Calculated properties

## (001)-oriented CoEuO3 perovskite surface, 10.5 Å film
PBEsol results
density of states within about 0.2 eV of the Fermi level: 1.529 states/eV per atom
spin polarisation near the Fermi level: 48.71 %
largest spin moment on one atom: 6.183 μB

## PbAu2Y2, (100) film, about 8 Å thick
GAM results
remark: doubtful
density of states within about 0.2 eV of the Fermi level: 0.631 states/eV per atom

## ZrIr4Sn6 (I-42m), (001) surface, 4.8 Å film
r2SCAN results
density of states within about 0.2 eV of the Fermi level: 0.604 states/eV per atom

## (010)-oriented RhNb surface (P2_1/m), 11.4 Å film
HSE03 results
density of states within about 0.2 eV of the Fermi level: 0.816 states/eV per atom

## NbGeAs (P4/nmm)
r2SCAN+D3(BJ) results
density of states within about 0.2 eV of the Fermi level: 0.277 states/eV per atom

## NiMoNb2 (P4/mmm)
HISS results
density of states within about 0.2 eV of the Fermi level: 0.652 states/eV per atom
mean Fermi velocity: 3.937 10⁵ m/s

## CaRhGeSi2 (I4mm)
PBEsol results
density of states within about 0.2 eV of the Fermi level: 0.387 states/eV per atom

## (311)-oriented alpha-polonium surface, 11.9 Å film
r2SCAN+SOC results
density of states within about 0.2 eV of the Fermi level: 0.539 states/eV per atom

## Ta5Se2 (I4/mmm), sheet, 2 layers
r2SCAN+D3(BJ) results
density of states within about 0.2 eV of the Fermi level: 0.605 states/eV per atom

## (10-10)-oriented GaRhZr surface (P-62m), 12.5 Å film
r2SCAN+SOC results
density of states within about 0.2 eV of the Fermi level: 0.591 states/eV per atom

## (100)-oriented FeNb5 surface (Cmmm), 9.1 Å film
PBEsol results
density of states within about 0.2 eV of the Fermi level: 1.107 states/eV per atom
spin polarisation near the Fermi level: -0.91 %
largest spin moment on one atom: 0.935 μB

## (110)-oriented Fe2La2P2N surface (C2/m), 3.5 Å film
r2SCAN+rVV10 results
density of states within about 0.2 eV of the Fermi level: 0.669 states/eV per atom

## (110)-oriented WTiN surface (I4_1md), 6.0 Å film
PBEsol results
density of states within about 0.2 eV of the Fermi level: 0.828 states/eV per atom

## (100)-oriented AlAu2Ca surface (Pnma), 7.5 Å film
HSE06 results
density of states within about 0.2 eV of the Fermi level: 0.410 states/eV per atom

## neptunium (Np) (Pnma), (001)-oriented surface, 5.9 Å film
r2SCAN+SOC results
density of states within about 0.2 eV of the Fermi level: 2.920 states/eV per atom

## (110)-oriented Al4NiRh2Ru surface (P4mm), 4.2 Å film
r2SCAN results
density of states within about 0.2 eV of the Fermi level: 0.621 states/eV per atom

## (110)-oriented Ga4PdSc5 surface (P4/mmm), 7.0 Å film
PBEsol results
density of states within about 0.2 eV of the Fermi level: 1.180 states/eV per atom

## BaAg3Sb2 (C2/m), (110) surface, 4.4 Å film
PBEsol results
density of states within about 0.2 eV of the Fermi level: 0.079 states/eV per atom

## Ga3NiRh2Hf3 (P-62m)
SOGGA results
density of states within about 0.2 eV of the Fermi level: 0.518 states/eV per atom

## (010)-oriented Ni2VGe surface (P2_1/m), 5.7 Å film
r2SCAN-L results
density of states within about 0.2 eV of the Fermi level: 1.046 states/eV per atom

## InZr2N (Cmcm)
r2SCAN results
density of states within about 0.2 eV of the Fermi level: 0.534 states/eV per atom

## W5Ag, (010) film, about 14 Å thick ({100} on the underlying cubic axes), with Re for the outermost W
PBEsol results
density of states within about 0.2 eV of the Fermi level: 0.916 states/eV per atom

## (010)-oriented Rh6VMg5 surface (Cmmm), 12.9 Å film
rev-vdW-DF2 results
density of states within about 0.2 eV of the Fermi level: 0.471 states/eV per atom

## Co4PdAl5 (P4/mmm), (110) surface, 6.0 Å film
PBEsol results
density of states within about 0.2 eV of the Fermi level: 0.766 states/eV per atom
spin polarisation near the Fermi level: -10.08 %
largest spin moment on one atom: 0.512 μB